Relaxed structures from a DFT study of an ordered monolayer of the carboxylic acid C19H38O2 (R-COOH → RCOO* + ½ H2, R = octadecyl) on bare Ta(110)

They can include metastable forms, forms that only their symmetry keeps from distorting, and reference structures, such as a clean host or a free molecule. Many lattices were held, and may come from another functional. Learned potentials proposed many of the starting structures, and made any amorphous part.

A slab (38 C, 74 H, 4 O and 20 Ta atoms), relaxed in rev-vdW-DF2 with the first 10 atoms held:
136
Lattice="6.6556 5.3786 0 -3.8032 2.6893 0 0 0 54" pbc="T T F"
Ta -1.902 1.345 1
Ta 0.951 1.345 1
Ta 0 4.034 1
Ta 2.852 4.034 1
Ta 1.902 6.723 1
Ta 0 0 3.329
Ta -0.951 2.689 3.329
Ta 1.902 2.689 3.329
Ta 0.951 5.379 3.329
Ta 3.803 5.379 3.329
Ta -1.896 1.355 5.592
Ta 2.862 4.029 5.649
Ta 1.918 6.711 5.618
Ta 0.941 1.366 5.67
Ta -0.01 4.035 5.676
Ta 0.023 0.064 7.941
Ta 3.839 5.404 7.905
Ta -1.034 2.669 7.986
Ta 1.021 5.385 7.954
Ta 1.928 2.764 8.056
O 3.548 3.761 9.284
O 0.253 1.635 9.43
O -1.309 3.963 9.619
O 2.396 5.693 9.555
C -2.554 3.345 9.794
C 2.272 4.304 9.806
H 4.216 7.042 11.1
C -2.711 2.728 11.175
H 5.592 5.104 11.216
H 2.459 2.865 11.312
C 2.223 3.939 11.27
H 0.088 3.783 11.519
H 3.077 4.466 11.747
H -1.954 3.203 11.829
C 6.386 5.534 11.858
H -0.514 1.22 12.014
C 0.952 4.185 12.073
H 0.776 5.267 12.208
H 2.8 6.415 13.017
H 1.286 2.411 13.243
C 2.632 7.493 13.201
C 1.092 3.486 13.427
H 4.307 4.606 13.591
H -3.131 2.462 13.759
H -1.013 3.247 13.878
H 2.002 3.863 13.937
C 5.217 4.972 14.106
H 5.044 6.046 14.309
C -0.093 3.606 14.38
H -0.277 4.667 14.634
H 1.784 5.84 15.203
H 0.336 1.741 15.379
C 1.595 6.908 15.423
C 0.136 2.795 15.655
H 3.302 3.967 15.918
H 2.515 7.275 15.921
H 1.062 3.152 16.149
H -1.942 2.475 16.172
C 4.232 4.326 16.403
C -1.015 2.84 16.657
H 4.05 5.387 16.659
H -1.218 3.889 16.947
H 0.877 5.155 17.403
H -0.53 0.96 17.61
C 0.679 6.21 17.676
C -0.733 2.008 17.906
H 2.411 3.21 18.225
H 1.611 6.571 18.154
H 0.202 2.369 18.379
H 3.861 7.047 18.472
C 3.347 3.57 18.695
C -1.858 2.034 18.938
H 3.153 4.619 18.989
H -2.06 3.079 19.241
H 0.04 4.376 19.634
C -0.157 5.423 19.938
H 5.309 5.528 19.871
C -1.546 1.195 20.176
H 0.785 5.781 20.398
H 1.593 2.391 20.536
H -0.603 1.558 20.632
H 3.06 6.226 20.78
C 2.538 2.755 20.988
C 4.004 6.593 21.229
H 2.34 3.799 21.297
H -2.852 2.259 21.537
H -0.735 3.557 21.903
C -0.933 4.601 22.217
H 4.539 4.711 22.152
C 4.339 5.755 22.461
H 0.016 4.964 22.66
H 0.832 1.551 22.85
H 5.286 6.122 22.904
H 2.299 5.396 23.09
C 1.78 1.922 23.286
C 3.247 5.768 23.528
H 1.579 2.965 23.598
H 3.045 6.812 23.838
H -1.463 2.73 24.198
H 3.805 3.889 24.445
C -1.666 3.773 24.512
C 3.6 4.932 24.756
H -0.716 4.145 24.943
H 0.111 0.702 25.17
H 4.548 5.306 25.19
H 1.57 4.553 25.407
C 1.059 1.086 25.595
C 2.518 4.937 25.834
H 0.849 2.128 25.904
H 2.309 5.98 26.141
H -2.145 1.907 26.506
C -2.363 2.946 26.82
H 3.114 3.07 26.753
C 2.893 4.11 27.063
H -1.414 3.337 27.24
H 3.839 4.503 27.487
H 6.086 5.213 27.502
H 0.881 3.683 27.735
C -3.429 2.934 27.914
C 1.82 4.102 28.15
H 0.143 1.284 28.217
H 1.582 5.143 28.44
H 3.88 6.467 28.827
H 2.476 2.273 29.095
C 3.638 7.499 29.142
C 2.224 3.308 29.392
H -2.079 2.539 29.552
H 3.155 3.739 29.806
H 1.631 7.036 29.859
H 0.212 2.844 30.091
C 2.573 7.468 30.236
C 1.146 3.288 30.474
H -0.506 0.415 30.602
H 0.91 4.308 30.818
H 2.896 6.863 31.099
H 1.461 2.7 31.35

A slab (38 C, 74 H, 4 O and 20 Ta atoms), relaxed in rev-vdW-DF2 with the first 10 atoms held:
136
Lattice="6.6556 5.3786 0 -3.8032 2.6893 0 0 0 54" pbc="T T F"
Ta -1.902 1.345 1
Ta 0.951 1.345 1
Ta 0 4.034 1
Ta 2.852 4.034 1
Ta 1.902 6.723 1
Ta 0 0 3.329
Ta -0.951 2.689 3.329
Ta 1.902 2.689 3.329
Ta 0.951 5.379 3.329
Ta 3.803 5.379 3.329
Ta 2.875 4.023 5.622
Ta 1.911 6.731 5.59
Ta 0.944 1.346 5.675
Ta -1.908 1.364 5.666
Ta 0.01 4.029 5.65
Ta 1.963 2.707 7.941
Ta 1.009 5.403 7.907
Ta 6.576 5.347 7.985
Ta 3.845 5.44 7.954
Ta -0.929 2.756 8.059
O 0.659 3.758 9.333
O 4.146 7.096 9.362
O 3.362 3.045 9.504
O -0.318 1.255 9.645
C -0.619 4.34 9.756
C 5.084 6.05 9.798
H 4.488 4.465 11.145
C -0.967 4.087 11.201
C 4.732 5.537 11.196
H -1.368 3.069 11.327
H 1.996 2.085 11.406
H 3.788 6.043 11.473
H 0.878 5.109 11.752
H -0.23 1.277 11.983
C 0.195 4.348 12.175
H 0.797 3.429 12.28
C 5.794 5.802 12.278
H 2.675 7.627 12.349
H 3.011 3.098 13.439
H -2.086 1.637 13.568
C -0.284 4.81 13.551
C 5.178 6.093 13.647
H -1.053 4.108 13.931
H 4.473 5.287 13.932
H 1.659 5.549 14.168
H 0.38 1.554 14.361
C 0.835 4.934 14.586
C -0.427 0.895 14.741
H 1.268 3.934 14.779
H 2.904 7.988 14.956
H 3.791 3.881 15.722
H -1.377 2.501 15.83
C 0.366 5.546 15.907
C -0.976 1.491 16.037
H -0.5 4.969 16.288
H 4.82 6.266 16.391
H 2.343 6.113 16.586
H 0.972 2.097 16.752
C 1.449 5.592 16.985
C 0.074 1.577 17.144
H 1.778 4.56 17.218
H 0.408 0.556 17.413
H 4.512 4.64 18.042
H -0.681 3.343 18.142
C 0.995 6.284 18.27
C -0.409 2.301 18.4
H 0.074 5.794 18.644
H -1.341 1.826 18.766
H 2.988 6.725 18.99
H 1.576 2.743 19.14
C 2.05 6.278 19.377
C 0.63 2.309 19.523
H 2.301 5.232 19.643
H 0.87 1.267 19.808
H 5.174 5.392 20.363
H -0.044 4.132 20.478
C 1.614 7.034 20.632
C 0.186 3.087 20.762
H 4.474 3.906 21.014
H -0.764 2.66 21.142
H 3.61 7.449 21.359
H 2.182 3.491 21.493
C 2.661 7.026 21.746
C 1.227 3.082 21.881
H 2.89 5.98 22.031
H 1.446 2.037 22.177
H -0.845 0.789 22.702
H 0.585 4.926 22.818
C 6.036 5.121 22.988
C 0.802 3.88 23.113
H 5.084 4.703 23.374
H -0.153 3.473 23.502
H -2.425 2.831 23.716
H 2.8 4.282 23.841
C -3.38 2.424 24.105
C 1.845 3.873 24.23
H 3.492 6.757 24.401
H 2.063 2.827 24.523
H -0.223 1.58 25.036
H 1.202 5.715 25.17
C -0.001 0.536 25.336
C 1.421 4.669 25.463
H 5.701 5.505 25.727
H 0.468 4.259 25.853
H -1.812 3.65 26.069
H 3.416 5.083 26.196
C -2.762 3.23 26.455
C 2.465 4.663 26.58
H -2.533 2.187 26.749
H 2.691 3.617 26.867
H 0.36 2.371 27.391
H 1.793 6.49 27.53
C 0.602 1.331 27.687
C 2.029 5.447 27.818
H -0.343 0.902 28.077
H 1.082 5.02 28.204
H -1.221 4.487 28.426
H 4.012 5.901 28.56
C 1.642 1.351 28.808
C 3.071 5.452 28.937
H -1.906 3.001 29.092
H 3.323 4.41 29.211
H 0.923 3.156 29.755
H 2.331 7.241 29.9
C 1.184 2.121 30.047
C 2.613 6.21 30.184
H 0.247 1.669 30.426
H 1.69 5.739 30.573
H 3.163 2.621 30.82
H 4.59 6.745 30.936
C 2.227 2.149 31.164
C 3.669 6.25 31.289
H -1.327 3.818 31.501
H 3.944 5.233 31.616
H 1.869 2.715 32.039
H 3.311 6.803 32.172

A slab (38 C, 74 H, 4 O and 20 Ta atoms), relaxed in rev-vdW-DF2 with the first 10 atoms held:
136
Lattice="6.6556 5.3786 0 -3.8032 2.6893 0 0 0 54" pbc="T T F"
Ta -1.902 1.345 1
Ta 0.951 1.345 1
Ta 0 4.034 1
Ta 2.852 4.034 1
Ta 1.902 6.723 1
Ta 0 0 3.329
Ta -0.951 2.689 3.329
Ta 1.902 2.689 3.329
Ta 0.951 5.379 3.329
Ta 3.803 5.379 3.329
Ta 0.946 1.335 5.62
Ta -1.888 1.367 5.629
Ta 1.91 6.709 5.645
Ta 0.001 4.036 5.657
Ta 2.857 3.993 5.653
Ta 3.857 5.4 7.915
Ta 1.898 2.619 7.973
Ta -0.956 2.7 8.012
Ta 0.961 5.372 7.967
Ta 2.863 8.042 7.994
O 0.616 3.646 9.333
O -1.294 1.071 9.39
O 3.255 2.881 9.587
O 3.082 6.734 9.645
C -0.68 4.184 9.789
C 4.146 5.894 9.968
H -0.625 2.68 11.248
C -0.845 3.759 11.228
H 4.833 4.427 11.311
H 0.807 0.84 11.372
C 4.3 5.39 11.369
H 2.263 4.667 11.515
H -0.033 4.259 11.796
C -2.169 3.992 11.945
H 4.962 6.085 11.923
H 1.421 2.382 12.019
C 2.989 5.222 12.138
H 2.553 6.218 12.333
H -1.789 2.299 13.215
C -2.061 3.364 13.337
H 3.51 3.449 13.262
C 3.216 4.496 13.466
H -0.363 0.326 13.717
H -1.203 3.824 13.867
H 1.133 4.078 13.907
H 4.082 4.955 13.985
C 0.517 0.745 14.242
C 2.015 4.518 14.413
H 0.269 1.797 14.478
H 1.746 5.569 14.639
H 3.832 6.975 15.276
C -3.048 2.651 15.534
H 2.516 2.711 15.492
C 2.278 3.768 15.719
H -2.133 3.037 16.025
H 5.339 4.988 16.055
H 0.203 3.427 16.243
H 3.187 4.182 16.197
C 6.26 5.374 16.535
C 1.123 3.821 16.72
H -0.616 1.043 16.817
H 0.903 4.875 16.979
H 2.963 6.196 17.502
H 1.621 1.975 17.732
C 2.755 7.245 17.791
C 1.408 3.028 17.996
H -2.964 2.24 18.252
H 4.504 4.21 18.377
H 2.338 3.412 18.461
H -0.656 2.698 18.567
C 5.442 4.584 18.833
C 0.281 3.071 19.028
H 5.237 5.631 19.128
H 0.078 4.121 19.314
H 2.162 5.398 19.779
H 0.788 1.2 19.991
C 1.962 6.446 20.076
C 0.59 2.25 20.281
H 2.907 6.814 20.523
H 1.533 2.618 20.732
H 3.719 3.412 20.692
H -1.461 1.914 20.891
C 4.665 3.783 21.136
C -0.516 2.283 21.336
H 4.466 4.83 21.435
H -0.713 3.331 21.633
H 1.405 4.598 22.07
H 0.021 0.408 22.277
C 1.201 5.643 22.373
C -0.181 1.455 22.577
H 2.148 6.016 22.812
H 0.765 1.827 23.017
H 2.968 2.59 23.009
H 4.435 6.475 23.214
C 0.111 5.659 23.444
C -1.272 1.472 23.648
H 3.708 4.014 23.746
H -1.474 2.518 23.952
H 0.681 3.787 24.371
H 5.949 4.978 24.576
C 0.471 4.831 24.677
C 5.741 6.021 24.882
H 1.42 5.213 25.105
H 0.033 1.024 25.313
H -1.553 4.441 25.34
H 3.713 5.637 25.54
C -0.606 4.836 25.761
C 4.661 6.027 25.964
H 2.981 3.189 26.063
H -2.207 1.692 26.267
H 0.008 2.977 26.685
H 1.468 6.857 26.892
C -0.218 4.017 26.992
C 5.042 5.207 27.197
H 0.727 4.419 27.409
H 5.982 5.61 27.622
H -2.224 3.58 27.68
H 3.036 4.751 27.874
C -1.283 4.001 28.088
C 3.967 5.191 28.284
H 2.28 2.351 28.386
H 3.711 6.231 28.565
H -0.606 2.169 29.011
H 0.852 6.07 29.245
C -0.862 3.2 29.32
C 4.386 4.414 29.533
H 0.069 3.633 29.73
H 5.31 4.864 29.944
H -2.865 2.713 30.035
H 2.384 3.914 30.241
C -1.93 3.16 30.413
C 3.309 4.384 30.616
H 1.633 1.485 30.772
H 3.05 5.403 30.949
H -1.601 2.565 31.28
H 3.637 3.814 31.5

A slab (38 C, 74 H, 4 O and 28 Ta atoms), relaxed in rev-vdW-DF2 with the first 14 atoms held:
144
Lattice="-9.5081 2.6893 0 -0.9508 -5.3786 0 0 0 54" pbc="T T F"
Ta -2.852 -4.034 1
Ta -9.508 -1.345 1
Ta -6.656 -1.345 1
Ta -3.803 -1.345 1
Ta -0.951 -1.345 1
Ta -7.606 1.345 1
Ta -4.754 1.345 1
Ta -7.606 -2.689 3.329
Ta -4.754 -2.689 3.329
Ta -1.902 -2.689 3.329
Ta -8.557 0 3.329
Ta -5.705 0 3.329
Ta -2.852 0 3.329
Ta 0 0 3.329
Ta -3.792 -1.365 5.616
Ta -9.517 -1.348 5.617
Ta -6.655 -1.326 5.596
Ta -2.853 -4.045 5.674
Ta -0.945 -1.337 5.685
Ta -4.751 1.33 5.686
Ta -7.619 1.352 5.675
Ta -7.52 -2.612 7.922
Ta -4.696 -2.632 7.944
Ta -8.654 -0.055 7.938
Ta -2.924 -0.071 7.946
Ta -1.957 -2.761 7.952
Ta -10.313 -2.673 8.044
Ta -5.851 -0.079 7.962
O -2.37 -4.549 9.322
O -6.558 1.227 9.429
O -4.571 -4.009 9.534
O -8.891 1.264 9.624
C -3.285 -3.459 9.71
C -7.7 1.989 9.805
H -4.154 -1.122 10.586
H -9.494 -1.005 10.881
C -3.016 -2.891 11.08
H -1.993 -2.471 11.08
C -8.426 -2.844 11.201
H -7.399 -2.435 11.206
C -4.019 -1.798 11.456
H -5.011 -2.249 11.641
C -9.392 -1.768 11.677
H -0.891 -4.887 11.832
H -3.03 -3.713 11.824
H -7.477 1.67 11.899
H -4.63 0.836 12.106
H -2.566 -0.555 12.449
H -0.357 -1.887 12.587
C -3.573 -0.969 12.656
H -7.865 -0.711 12.774
C -8.892 -1.088 12.956
C -4.526 0.179 12.991
H -5.538 -0.226 13.192
C -9.774 0.072 13.415
H -3.452 -1.622 13.543
H -1.291 -2.987 13.61
H -6.026 -2.539 13.734
H -8.801 -1.834 13.77
H -3.986 -3.995 13.996
H -0.735 -0.019 14.247
C -4.051 0.987 14.199
H -8.229 1.165 14.465
C -5.921 -3.234 14.589
C -9.254 0.791 14.66
H -6.939 -3.623 14.789
C -0.638 -0.733 15.088
H -3.935 0.309 15.067
H -1.663 -1.11 15.28
H -6.413 -0.596 15.369
H -9.16 0.071 15.495
H -4.396 -2.094 15.62
C -5.421 -2.468 15.814
H -2.094 -3.5 15.896
H -9.575 -2.295 16.136
C -6.315 -1.298 16.219
C -0.138 0.01 16.326
H -7.339 -1.671 16.421
C -1.997 -4.211 16.74
H -5.325 -3.168 16.667
H -3.019 -4.596 16.926
H -6.794 1.33 17.013
H -4.778 -0.171 17.246
H -9.548 1.988 17.169
C -5.802 -0.544 17.446
H -2.509 -1.595 17.544
H -9.991 -0.39 17.794
C -6.693 0.626 17.861
C -1.506 -3.463 17.979
H -7.716 0.252 18.063
H -5.702 -1.249 18.294
C -2.412 -2.304 18.389
H -3.436 -2.686 18.577
H -8.127 -2.128 18.658
H -1.411 -4.173 18.824
H -6.107 -3.625 18.887
C -6.179 1.378 19.088
H -2.918 0.315 19.194
H -0.892 -1.174 19.435
C -8.024 -2.833 19.505
C -1.916 -1.555 19.625
H -8.095 2.168 19.708
H -6.076 0.672 19.935
C -2.816 -0.392 20.04
H -3.838 -0.772 20.239
H -8.508 -0.207 20.316
H -1.818 -2.263 20.47
H -6.487 -1.705 20.53
C -7.509 -2.083 20.733
H -4.26 -3.147 20.864
H -2.236 -4.639 21.067
C -8.402 -0.917 21.158
C -2.305 0.356 21.271
H -9.424 -1.296 21.362
H -7.403 -2.791 21.578
C -4.152 -3.862 21.703
H -4.222 1.136 21.906
H -8.892 1.7 21.986
H -2.195 -0.355 22.112
H -6.863 0.206 22.184
C -7.883 -0.174 22.39
H -4.624 -1.243 22.55
H -2.607 -2.749 22.727
C -8.775 0.988 22.826
C -3.628 -3.127 22.936
H -9.794 0.607 23.041
H -7.773 -0.886 23.23
C -4.511 -1.964 23.383
H -5.532 -2.336 23.6
H -10.25 -1.771 23.671
H -3.517 -3.844 23.772
H -8.185 -3.261 23.836
C -8.248 1.732 24.054
H -4.981 0.663 24.255
H -2.95 -0.863 24.389
C -10.105 -2.495 24.49
C -3.967 -1.236 24.613
H -0.644 -0.178 24.779
H -8.126 1.016 24.888
C -4.854 -0.076 25.064
H -5.859 -0.432 25.343
H -3.85 -1.961 25.44
H -9.688 -1.95 25.351
H -4.429 0.449 25.934
